Calculated properties

With DFT-PBEsol, we obtain for ordered Nb0.5Ta0.5Al5 (No. 148) an E_f of -0.22 eV/atom.